Calculated properties

cesium tetrabromothallate(III) [P2₁/c] by HSE06 => calculated energy gap 2.84 eV
RhPtP [F4̄3m] by r²SCAN => shear modulus 44 GPa, E-modulus 123 GPa
lanthanum orthotellurate [P1] by r²SCAN => atomic volume 15.3 Å³/atom
VMoReN3 [R-3m] by r²SCAN => magnetization M 0.00 μB per atom
CsSc₁₆Te₂₀ [P6̄m2] by r2SCAN+rVV10 => magnetization M 0.00 μB per atom
Rh₂Ir₂Cu [P3̄m1] by r²SCAN => atomic volume 13.6 Å³/atom
Mg₃NF₃ [Pm3̄m] by G0W0 with the Bethe-Salpeter equation (from r2SCAN) => calculated optical bandgap at the G0W0/BSE level 6.45 eV, energy of the lowest-lying direct excitonic state at the G₀W₀+BSE level 6.45 eV, calculated exciton binding energy E_b accounted for in the optical band gap 0.67 eV
Gd₈Lu₄Al₁₇Si₃O₄₅N₃ [P1] by r²SCAN => heat of formation -3.37 eV per atom
GeSiS3 [P21] by r2SCAN+rVV10 => heat of formation -0.52 eV per atom
Rh4In3Al [P2/m] by r²SCAN => compression modulus 176 GPa
LiZr₃Ga₂N [Fd3̄m] by r²SCAN => compression modulus 121 GPa
Y₂WMoO₆ [P2₁/c] by r2SCAN+U => heat of formation -2.87 eV per atom
Sn₃Ta₇O₂₀ [Cc] by r²SCAN => atomic volume 12.9 Å³/atom
PbLu₁₅Ti₁₆O₅₆ [R3̄m] by r²SCAN => magnetization M 0.00 μB per atom
TiTa3Ni12 [P4/mmm] by r²SCAN => atomic volume 11.9 Å³/atom
CsPt2Cd3 [Cmcm] by r²SCAN => compression modulus 52 GPa